crystal	theory	net Bader charge on the adsorbate [e]	work function change on adsorption (one adsorbate per 1.07 nm²) [eV]	highest harmonic wavenumber of the adsorbate [cm-1]
CH3CCHCCH3 adsorbed on the Al-terminated RuAl(100) surface	rev-vdW-DF2	-2.21	0.24	2946